First-principles data

Compound & Case & Theory & Remark & Result \\
\hline
conversion of adsorbed RuHOF$_3$ and adsorbed hydrogen into adsorbed RuOF$_3$ and adsorbed H$_2$ on Ru(0001) & - & rev-vdW-DF2 & this method puts whole depositions too far uphill & ΔE of reaction with adsorbates at infinite separation 0.28 eV \\
CH$_4$* → CH$_3$* + H* on Mo(110) at a CH$_3$ precoverage of 7.1 nm⁻² & 1.12 nm² surface supercell & r2SCAN+rVV10//rev-vdW-DF2 & not checked against measurements & ΔE of reaction with adsorbates at infinite separation 0.00 eV \\
a-Si$_3$N$_4$ with an areal density of 4.3 per nm² for NH$_2$ and 4.3 per nm² for NH & reaction Mo(C6H6)2 → Mo(C6H6)* + C6H6 at a full inhibitor layer of acetic acid (bound by AcOH + NH2* → C2H3O2* + NH3; 4.3 per nm²), less one molecule per cell,, 1.16 nm² surface unit cell & r2SCAN+rVV10 & not checked against measurements; a structure isn't fully relaxed; its edge-sharing tetrahedra may be unusually reactive; one patch of a glass that a learned potential made; the slab has a lower form & ΔE$_{rxn}$ (separated reactants → adsorbed products) 0.59 eV; ΔE$_{rxn}$ (separated reactants → separated products) 1.07 eV \\
the reaction AlI4* → AlI3* + I* on Al-terminated Al3Ta(110) & - & RPBE//rev-vdW-DF2 & this method puts whole depositions too far uphill; a bond is so stretched that an adsorbate may be little more than its pieces & ΔE of reaction with adsorbates at infinite separation -0.94 eV \\
the reaction TaNI2* → TaNI* + I* on N-terminated ε-TaN(10-11) & - & rev-vdW-DF2 & this method puts whole depositions too far uphill & ΔE of reaction with adsorbates at infinite separation -0.14 eV \\
the reaction CH2C(O)CHC(CH2)O* → CH2C(O)CHC(CH)O* + H* on Rh(111) precovered with 6.0 O per nm² & 1.01 nm² cell & r2SCAN+rVV10//rev-vdW-DF2 & not checked against measurements; the slab's lower magnetic state isn't used & ΔE of reaction with adsorbates at infinite separation 1.16 eV \\
reaction SiN(CH3)2* → N(CH3)2* + Si* on Si-terminated tetragonal MoSi2(112) & - & r2SCAN+rVV10//rev-vdW-DF2 & not checked against measurements & ΔE of reaction with adsorbates at infinite separation -0.52 eV \\
MgSiO$_3$ (amorphous) & reaction Si-O + HF → Si-F + H-O of one molecule with one Si-O bond, at one typical 1.62 Å bond of the attacked SiO4 unit, leaving O shared by 1 Si and 2 Mg, its other bonds at 98° and 130° to this one & rev-vdW-DF2 on r2SCAN+rVV10 geometries & the same calculation in r2SCAN+rVV10 missed its lab check on reaction energies; a learned potential made the glass; other bonds change too; the search is unsure in glasses with a metal & ΔE$_{rxn}$ (vs. free molecule + empty glass, negative = favourable) -0.05 eV \\